First-principles data

elementary step CH2CHO* + O* → CH2CO* + OH* on Mo(110) by harmonic transition-state theory on r2SCAN+rVV10//rev-vdW-DF2 (remark: the same calculation in rev-vdW-DF2 missed its lab check on barriers) -> log₁₀(k1/s⁻¹), forward step, per site with θ = 1 for each adsorbed reactant, T = 200 °C -3.7, log₁₀(k1/s⁻¹), forward step, per site with θ = 1 for each adsorbed reactant, T = 300 °C -0.8, log₁₀(k1/s⁻¹), forward step, per site with θ = 1 for each adsorbed reactant, T = 400 °C 1.3, log10 of the reverse reaction rate per site in s⁻¹ at unit coverages and 300 °C 6.4
elementary step CH3CH2CH2C* → CH3CH2CHC* + H* on the Al-terminated (110) surface of γ-TiAl by harmonic transition-state theory on rev-vdW-DF2 (remark: this method missed its lab check on barriers) -> log10(kf/s⁻¹) at 200 °C 4.8, log10(kf/s⁻¹) at 300 °C 6.2, log10(kf/s⁻¹) at 400 °C 7.2, log10 of the reverse reaction rate per site in s⁻¹ at unit coverages and 300 °C 4.9
splitting of Ti(HBr)(NH2)Br3* into Ti(NH2)Br3* + HBr* on the mixed nitrogen/titanium-terminated TiN(100) surface by harmonic transition-state theory on optB88-vdW//rev-vdW-DF2 (remark: the same calculation in rev-vdW-DF2 missed its lab check on barriers; a bond is so stretched that an adsorbate may be little more than its pieces; freeing the products takes more than this barrier; only an estimate, as no saddle converged; a reactant or product has no intact minimum) -> log10(kf/s⁻¹) at 200 °C 11.5, log10(kf/s⁻¹) at 300 °C 11.6, log10(kf/s⁻¹) at 400 °C 11.6
dissociation of adsorbed SiH3F into adsorbed SiH2F and an adsorbed H atom on Ni-terminated δ-Ni2Si(100) (axes b < a < c) by harmonic transition-state theory on optB88-vdW//rev-vdW-DF2 (remark: the same calculation in rev-vdW-DF2 missed its lab check on barriers; it probably has a faster way to split) -> log10(kf/s⁻¹) at 200 °C 11.2, log10(kf/s⁻¹) at 300 °C 11.6, log10(kf/s⁻¹) at 400 °C 11.8, log10 of the reverse reaction rate per site in s⁻¹ at unit coverages and 300 °C 9.7, log10 of the reaction probability per incident gas molecule at 300 °C 0.0
elementary step C2H5* + * → C2H4* + H* on Cu(111) by harmonic transition-state theory on r2SCAN+rVV10//rev-vdW-DF2 (remark: the same calculation in rev-vdW-DF2 missed its lab check on barriers) -> log10(kf/s⁻¹) at 200 °C 6.7, log10(kf/s⁻¹) at 300 °C 7.8, log10(kf/s⁻¹) at 400 °C 8.5, log10 of the reverse reaction rate per site in s⁻¹ at unit coverages and 300 °C 7.2
the reaction dmap* → CH3N(CH3)CH2C(CH3)O* + H* on Al-terminated θ-CuAl2(001), dmap: 1-dimethylamino-2-propoxide by harmonic transition-state theory on rev-vdW-DF2 (remark: this method missed its lab check on barriers; the saddle has no imaginary mode on a rigid slab) -> log10(kf/s⁻¹) at 200 °C -4.1, log10(kf/s⁻¹) at 300 °C -1.1, log10(kf/s⁻¹) at 400 °C 1.0, log10 of the reverse reaction rate per site in s⁻¹ at unit coverages and 300 °C 0.7
the reaction CCHCCHCH(C)O* + O* → CCHCCCH(C)O* + OH* on Ru(10-15) by harmonic transition-state theory on optB88-vdW//rev-vdW-DF2 (remark: the same calculation in rev-vdW-DF2 missed its lab check on barriers) -> log₁₀(k1/s⁻¹), forward step, per site with θ = 1 for each adsorbed reactant, T = 200 °C -4.8, log₁₀(k1/s⁻¹), forward step, per site with θ = 1 for each adsorbed reactant, T = 300 °C -1.6, log₁₀(k1/s⁻¹), forward step, per site with θ = 1 for each adsorbed reactant, T = 400 °C 0.8, log10 of the reverse reaction rate per site in s⁻¹ at unit coverages and 300 °C 2.7
the reaction SiHN(CH3)2* → N(CH3)2* + SiH* on Si-terminated HfSi(210) (axes b < c < a) by harmonic transition-state theory on RPBE//rev-vdW-DF2 -> log10(kf/s⁻¹) at 200 °C 3.8, log10(kf/s⁻¹) at 300 °C 5.4, log10(kf/s⁻¹) at 400 °C 6.6, log10 of the reverse reaction rate per site in s⁻¹ at unit coverages and 300 °C 8.1
dissociation of adsorbed CH2NH into adsorbed CHNH and H on the Al/Rh-terminated RhAl(110) surface by harmonic transition-state theory on rev-vdW-DF2 (remark: this method missed its lab check on barriers) -> log10(kf/s⁻¹) at 200 °C 11.0, log10(kf/s⁻¹) at 300 °C 11.3, log10(kf/s⁻¹) at 400 °C 11.6, log10 of the reverse reaction rate per site in s⁻¹ at unit coverages and 300 °C 7.7, log10 of the reaction probability per incident gas molecule at 300 °C 0.0
the reaction Ir(hfac)(CO)2* + O* → Ir(CF3C(O)CC(CF3)O)(CO)2* + OH* on Ir(211), hfac: hexafluoroacetylacetonate by harmonic transition-state theory on optB88-vdW//rev-vdW-DF2 (remark: the same calculation in rev-vdW-DF2 missed its lab check on barriers) -> log₁₀(k1/s⁻¹), forward step, per site with θ = 1 for each adsorbed reactant, T = 200 °C -9.6, log₁₀(k1/s⁻¹), forward step, per site with θ = 1 for each adsorbed reactant, T = 300 °C -5.6, log₁₀(k1/s⁻¹), forward step, per site with θ = 1 for each adsorbed reactant, T = 400 °C -2.8, log10 of the reverse reaction rate per site in s⁻¹ at unit coverages and 300 °C -3.6
elementary step NH3* + F* → NH2* + HF* on Rh(111) by harmonic transition-state theory on optB88-vdW//rev-vdW-DF2 (remark: the same calculation in rev-vdW-DF2 missed its lab check on barriers; a lower minimum lies just before the saddle) -> log₁₀(k1/s⁻¹), forward step, per site with θ = 1 for each adsorbed reactant, T = 200 °C 5.6, log₁₀(k1/s⁻¹), forward step, per site with θ = 1 for each adsorbed reactant, T = 300 °C 6.7, log₁₀(k1/s⁻¹), forward step, per site with θ = 1 for each adsorbed reactant, T = 400 °C 7.5
the reaction CH3N* → CH2N* + H* on Si-terminated PtSi(011) (axes b < a < c) by harmonic transition-state theory on RPBE//rev-vdW-DF2 (remark: the surface itself rearranges) -> log10(kf/s⁻¹) at 200 °C 8.7, log10(kf/s⁻¹) at 300 °C 9.4, log10(kf/s⁻¹) at 400 °C 10.0